r²SCAN run on CoFe3Ga (Cm, no. 8) finished: normalized volume derivative of the magnetic moment, (V/M)(dM/dV) = 0.57, bulk modulus B = 167 GPa
r2SCAN+rVV10 run on Cl6S8W (P-1, no. 2) finished: electron DOS effective mass = 14 mₑ, effective density of states in the conduction band at 300 K = 1.4e+21 cm⁻³, spacing of the two lowest CBs = 0.00 eV, hole mass = 6.9 mₑ, effective hole mass for density of states calculations = 4.6 mₑ, 300 K effective density of valence-band states NV = 2.5e+20 cm⁻³